low-density a-InGaZnO₄ (ρ = 4.75 g/cm³), O atom (neighbours Ga at 1.88 Å (which has 4 O), In at 2.03 Å (5 O), In at 2.11 Å (3 O); 3.15 Å from the defect) at an O vacancy (charge 0; the missing O was bonded to 1 In and 2 Ga; nearest metals In at 1.6 Å, Ga at 1.6 Å, Ga at 2.5 Å, Ga at 3.3 Å and Ga at 3.6 Å), broadening of 1 eV, energy axis shifted so the ZnO peak matches experiment / LAK with a full core hole on r2SCAN geometries (remark: not checked against measurements; a learned potential made the glass; includes a lasting rearrangement of the glass) / X-ray absorption cross-section σ at O K-edge peak 1 of 4 0.92 Mb / maximum cross-section σ_max of O K-edge absorption peak 2 of 4 0.99 Mb / O K-edge NEXAFS cross section at the 3rd of 4 maxima 0.48 Mb / cross section at the 4th of 4 maxima in the O K-edge XANES 0.45 Mb